Within HSEsol, zinc replacing cadmium (Zn_Cd) in cubic Cd1 Cl3 Fr1 (Pm-3m) (1 in 8) is found to have a computed max. energy gap near EF of 2.893 eV and a computed gap between the highest occupied and lowest unoccupied levels of 2.893 eV.
orthorhombic As1 P5 S2 Sc8 (Immm) was studied in PBEsol, where its average DOS within approximately ±0.4 eV of the Fermi level equals 0.244 states/eV per atom, its maximum zone-centre vibrational frequency of the computational cell equals 341.3 cm-1 and its formation energy referenced to the Cmmm phases of Sc4As3S and Sc4P3S equals 4.04 meV/atom.
a (11-20)-oriented rhombohedral Al1 Mg2 Pd4 Y1 surface (R-3m) (6.8 Å film) was studied in r2SCAN, where its surface energy σ equals 1.17 J/m^2.
a (100)-oriented tetragonal Cd3 Mg2 Se2 Te3 surface (I-4m2) (6.7 Å film) was studied in HSE06, where its surface energy σ equals 0.33 J/m^2.
Lead replacing gallium (Pb_Ga) (site 2 of 2) in tetragonal Ga2 Mn1 O4 (I-4) (1 in 10) was studied in SCAN+rVV10 (remark: doubtful: it includes the strain energy of another functional's geometry), where its substitution energy E_sub equals 3.41 eV.
Within PET-OMat-S+D3(BJ) (machine-learned potential), bromine replacing sulfur (Br_S) (site 2 of 4) in trigonal Hf3 S4 Se4 Sn1 (P3m1) (1 in 12) is found to have a substitution energy E_sub of 0.15 eV.
Within LDA, selenium replacing nitrogen (Se_N) (next to 4 W) in trigonal N2 Ta1 W1 (P3m1) (25% Se) is found to have an average DOS within approximately ±0.4 eV of the Fermi level of 0.446 states/eV per atom.
The (010) surface of Yb2OS2 (P21/c) (6.7 Å film) was studied in HSE06 (remark: 4f levels left out), where its IP equals 6.60 eV.
Vanadium replacing aluminum (next to 1 N) in rhombohedral Al6 C3 N2 (R-3m) (1 in 24) was studied in r2SCAN (remark: doubtful: the moment doesn't fit the electron count, so bands are partly filled on this k-mesh), where its net magnetic moment of the simulation cell (spin only) equals 2.25 Bohr magnetons and its largest local magnetic moment (spin contribution) equals 1.534 Bohr magnetons.
Within PBEsol, a neutral interstitial fluorine atom (F_i) in orthorhombic Cd6 Se5 Te1 (Pmm2) (24-atom cell, from the pure elements) is found to have a defect formation energy of -1.87 eV.
Within PBEsol, cubic Ba1 Cu1 Si1 (P213) is found to have a K0 of 57 GPa.
Zinc replacing cobalt (Zn_Co) (12-fold site) in cubic Co4 N1 (Pm-3m) (1 in 32) was studied in optB86b-vdW, where its average DOS within approximately ±0.4 eV of the Fermi level equals 1.185 states/eV per atom, its near-EF spin polarization equals -65.07 %, its net magnetic moment of the simulation cell (spin only) equals 45.81 Bohr magnetons and its largest local magnetic moment (spin contribution) equals 1.901 Bohr magnetons.
A neutral selenium monovacancy (V_Se) (site 9 of 9) in trigonal ordered PtS0.2Se1.8 (P3m1) (60-atom cell, from the pure elements) was studied in r2SCAN (remark: doubtful: it includes the strain energy of another functional's geometry), where its defect formation energy equals 1.82 eV.
a (100)-oriented monoclinic Hf3 N7 Ti2 Zr2 surface (C2/m) (9.8 Å film) was studied in r²SCAN+SOC, where its workfunction equals 2.70 eV.
Within LDA, a (001)-oriented monoclinic N1 Nb1 Ta1 surface (P21/m) (10.8 Å film) is found to have an average DOS within approximately ±0.2 eV of the Fermi level of 0.744 states/eV per atom.
Within r2SCAN, a neutral tin monovacancy (V_Sn) (site 2 of 3) in orthorhombic ordered Sn0.375Ge0.625 (Pmm2) (32-atom cell) is found to have an average outward movement of the atoms coordinating the defect site of -0.373 angstrom and a maximum atomic displacement in the host lattice of 0.587 angstrom.
InGa2B2Sb5 (R3m) was studied in MACE-MPA-0 (machine-learned potential), where its mean atomic volume equals 26.1 A^3/atom.
a (110)-oriented tetragonal As1 Ta3 surface (I-4) (14.5 Å film) was studied in r2SCAN, where its workfunction equals 3.70 eV.
Within rev-vdW-DF2, tetragonal Li2 Nb1 O6 Ta1 (P4mm) is found to have a computed max. energy gap near EF of 2.029 eV and a computed gap between the highest occupied and lowest unoccupied levels of 2.029 eV.
Within HSE06, a (11-20)-oriented rhombohedral Ir1 Pt1 Rh2 surface (R-3m) (4.1 Å film) is found to have a computed electronic band gap of 0.00 eV.
A neutral Br-on-P antisite in Ca4PAsBr2 (P2/m) (32-atom cell) was studied in HSE06, where its computed max. energy gap near EF equals 2.067 eV and its computed gap between the highest occupied and lowest unoccupied levels equals 0.000 eV.
orthorhombic Ag1 P1 Se1 (Pnma) was studied in HSE06, where its average DOS within approximately ±0.4 eV of the Fermi level equals 0.064 states/eV per atom.
Within PBEsol, Pb substituting for Mg in post-perovskite MgGeO3 (Cmcm) (1 in 6) is found to have a length of lattice vector a of 2.876 angstrom, a lattice parameter b of 9.644 angstrom, a length of lattice vector c of 7.095 angstrom, a mean dopant-site bond length (CN = 8) of 2.434 angstrom and a change in cell volume per atom of 7.233 %.
Within PBEsol, the (001) surface of CrPd2Au6 (C2/m) (18.2 Å film) (remark: not the ground state) is found to have a workfunction of 5.21 eV.
Bismuth replacing tellurium (Bi_Te) in a sheet of Pt3 Se5 Te1 (1 in 4) was studied in r2SCAN (remark: doubtful), where its workfunction equals 5.71 eV.
Within r2SCAN, a neutral interstitial helium atom (He_i) in tetragonal Al1 Cu1 Pt2 (P4/mmm) (32-atom cell, from the pure elements) is found to have a defect formation energy of 4.34 eV.
Within r2SCAN, a neutral lanthanum antisite on the gold site (La_Au) in tetragonal Au1 La2 Rh2 (P4/mbm) (30-atom cell) is found to have an average outward movement of the atoms coordinating the defect site of -0.111 angstrom and a maximum atomic displacement in the host lattice of 0.237 angstrom.
Calcium replacing sodium (Ca_Na) (site 2 of 2) in rhombohedral Cl1 F6 Na3 Sn2 (R-3c) (1 in 6) was studied in PBEsol, where its computed gap between the highest occupied and lowest unoccupied levels equals 0.000 eV.
Within r²SCAN+D3(BJ), a (001)-oriented cubic Hf1 S2 surface (Fd-3m) (12.8 Å film) is found to have a computed minimum direct band gap of 0.927 eV.
A neutral antimony antisite on the indium site (Sb_In) (site 1 of 3) in orthorhombic Ga1 In5 P4 Sb2 (C222) (24-atom cell, from the pure elements) was studied in r²SCAN+D3(BJ)-ATM, where its defect formation energy equals 2.08 eV.
Arsenic replacing sulfur (As_S) (site 5 of 5) in orthorhombic Cd2 Mg2 S5 Zn1 (Imm2) (1 in 15) was studied in r2SCAN, where its net magnetic moment of the simulation cell (spin only) equals 1 Bohr magnetons and its largest local magnetic moment (spin contribution) equals 0.376 Bohr magnetons.
Within MS-PBEl, a (110)-oriented tetragonal Pd1 Ta1 Zn2 surface (P4/mmm) (8.1 Å film) is found to have a computed electronic band gap of 0.00 eV.